Calculated properties

Calculations on gaseous InF(OCH3)2 with RPBE//r²SCAN+rVV10 (remark: only r2SCAN+rVV10 has a lab check's verdict) yield a dimerization energy per dimer, negative if bound of -1.54 eV.